compound, space group, system, functional, distance from Mg to P (the 4 nearest P) [Å], stretching force constant between Mg and P (the 4 nearest P) [eV/Å²]
zinc-blende gallium monophosphide, "F-43m, no. 216", "magnesium incorporated on the gallium sublattice (Mg_Ga), charge -1", DFT-HSE06, 2.46, 5.8